Calculated properties

1. amorphous SiO2 with 4.1 OH/nm², reaction O-[C4H12NSi]* + HfCl4 → O-HfCl3* + [C4H12NSi]Cl at a full inhibitor layer of bis(dimethylamino)dimethylsilane (bound by SiMe2(NMe2)2 + H* → SiC4H12N* + C2H7N; 2.1 per nm²), A = 1.45 nm² per cell: HSE06-D3(BJ)//r2SCAN+rVV10 (remark: not checked against measurements; one patch of a glass that a learned potential made; other bonds change too; the slab has a lower form) reaction energy before product desorption, relative to the separated reactants -0.80 eV, ΔEr for non-interacting reactants going to non-interacting products -0.10 eV
2. gas-phase protolysis Al(N(CH3)2)3 + HCl → Al(N(CH3)2)2Cl + HN(CH3)2: ωB97X-D3(BJ) length of the reacting Al–N bond in the first reactant 1.78 Å, Mayer bond index for the Al-N bond that reacts in the first reactant 1.11, Hirshfeld partial charge on the Al atom of the first reactant 0.58 e, length of the hydrogen–chlorine bond that reacts in the second reactant 1.28 Å, Mayer bond index for the H-Cl bond that reacts in the second reactant 0.99
3. HCHO_ads on molybdenum (321): optB88-vdW//rev-vdW-DF2 (remark: the same calculation in rev-vdW-DF2 missed its lab check on binding energies) free energy of adsorption with harmonic vibrational contributions at 200 °C and 10 Pa -1.19 eV, free energy of adsorption with harmonic vibrational contributions at 300 °C and 10 Pa -0.93 eV, free energy of adsorption with harmonic vibrational contributions at 400 °C and 10 Pa -0.67 eV
4. gas-phase silylation Nb((CH3)3CN)(N(CH3)2)3 + SiH4 → Nb((CH3)3CN)(N(CH3)2)2(SiH3) + HN(CH3)2: PW6B95-D3(BJ)//ωB97X-D3(BJ) (remark: not checked against measurements) enthalpy of reaction at 298 K 68.8 kJ/mol